Compound & Space group & Functional & Remark & Harmonic average of the effective mass of holes over crystal directions [m_e] \\
\hline
gallium niobate (GaNbO$_{4}$) & P2/c, no. 13 & optPBE-vdW & doubtful & 2.221 \\